intermetallic Ba2MgCa in Imm2
functional: optB88-vdW
density of states within about 0.4 eV of the Fermi level: 1.076 states/eV per atom

intermetallic GdInAl3 in I4mm
functional: GGA-PBEsol
remark: not the ground state
net magnetic moment: 1.4 μB per atom

titanium nickel silicide TiNiSi4 in R-3m
functional: r²SCAN
lattice constant a: 3.655 Å
lattice constant c: 22.71 Å
density: 4.149 g/cm³
mean distance to the nearest neighbour: 2.354 Å

Mo3S5Se in P3m1
functional: PBEsol+DMFT
largest lasting moment of a d shell in the paramagnet: 0.071 μB
largest instantaneous moment of a d shell: 1.736 μB

ordered Ge0.6Si0.4 in Imm2
functional: r²SCAN
lowest optical phonon at the zone centre (negative if imaginary): 71.20 cm⁻¹

Ba2SiO4 in P21/m
functional: r²SCAN
formation energy: -3.2 eV per atom
expt.: Ba2SiO4 (Pnma): formation enthalpy -2287.8 kJ/mol, or -3.3874 eV/atom (298 K)

Ta5W in Cmmm
functional: r²SCAN-L
volume: 18 Å³ per atom

barium gallium silicide Ba2GaSi in Amm2
functional: GGA-PBEsol
bulk modulus: 28 GPa

RbAg3Se2 in P-3m1
functional: HSE
calculated band gap: 2.6 eV

strontium vanadium oxide SrV2O6 in C2/m
functional: AM05
remark: doubtful
mean electron effective mass: 2.15 electron masses

strontium scandium silver fluoride Sr2ScAgF8 in I4/mmm
functional: GGA-PBEsol
mean electron effective mass: 0.69 electron masses

CdSbO2F in P21/m, under biaxial strain of +1% in the (100) plane
functional: rVV10
lowest optical phonon at the zone centre (negative if imaginary): -41.48 cm⁻¹

strontium magnesium phosphide SrMg2P2 in P-3m1
functional: MS2
volume: 23 Å³ per atom

HfThCl8 in I-4m2, +1% biaxial strain in the (110) plane
functional: DD-RSH-CAM
calculated smallest direct gap: 5.914 eV

ordered W0.5Mo0.5S1.5Se0.5 in P3m1
functional: GFN1-xTB (tight binding)
remark: doubtful: it relaxed to a cell whose proportions differ from the given one's by over 8%
calculated smallest direct gap: 0.798 eV

Au2SiSe3 in Cmc21
functional: r²SCAN
hole mass (harmonic mean over directions): 0.796 m_e